Computed values

Crystal	Case	Method	Closest-contact distance r_min from adsorbate H to inhibitor H [Å]	Height of the precursor's Ru relative to the undisturbed layer's topmost non-H atom [Å]	net Bader charge of the adsorbed molecule [e]
bare W(110) surface	tricarbonyl(trimethylenemethane)ruthenium adsorbed on a full inhibitor layer of acetylacetone (enol) (bound by Hacac → C5H7O2* + ½ H2; 2.7 per nm²), cell footprint 1.48 nm²	r2SCAN+rVV10	2.13	3.4	-0.01